Simulation summary

crystal & space group & functional & states at the Fermi level [per eV per atom] \\
\hline
Nb$_{3}$Te$_{2}$Se$_{4}$ & P3m1 & r2SCAN+rVV10 & 0.45 \\
Y$_{2}$RhAu$_{3}$Ga$_{4}$ & P$\bar{4}$m2 & r²SCAN & 0.43 \\
Ca$_{11}$Pd$_{4}$In$_{9}$ & Cmmm & r²SCAN & 0.57 \\
Y$_{2}$GaSi$_{2}$ & C2/m & r²SCAN & 0.37 \\
CoGe$_{13}$Si$_{17}$P & Pm & r²SCAN & 0.024 \\
NaTeBr4 & Cccm & r2SCAN+rVV10 & 0.12 \\
La$_{3}$Mg$_{3}$TlIn$_{2}$ & P$\bar{6}$2m & r²SCAN & 0.13 \\
Fe$_{2}$TiGa & Fm$\bar{3}$m & r²SCAN & 1.41 \\
Ba3Sr4Au2 & C2/m & r²SCAN & 0.74 \\
Ti$_{4}$Mn$_{3}$Rh & Pmmm & r²SCAN & 0.59 \\
Sr2MgZn3In4 & P-4m2 & r²SCAN & 0.40 \\
LaZrZn2 & P4/mmm & r²SCAN & 0.71 \\
CaNi$_{2}$Si$_{3}$ & Cmcm & r²SCAN & 0.22 \\
Ti$_{3}$Ta & Pmm2 & r²SCAN & 1.15 \\
YMg$_{3}$Ag$_{4}$ & P4/mmm & r²SCAN & 0.42 \\
NbMnAs & Pnma & r²SCAN & 0.45 \\